DFT results

- Si4O5N2 on Si(001), Si atom (bonded to 1 N at 1.80 Å and 3 Si at 2.29 to 2.45 Å; 1.0 Å from the defect's centre; 1.3 Å into the amorphous Si4O5N2 from the interface) at an N vacancy (charge -1; 1.6 Å into the amorphous Si4O5N2 from the interface) in a stack: HSE06 ΔSCF (remark: atoms' shifts narrowly missed their lab check; one small model of the interface; the frozen core made Si's shifts 12% too large in test molecules; not converged with the cell's size) Si 2p CLS vs. the same atom with the defect absent -2.12 eV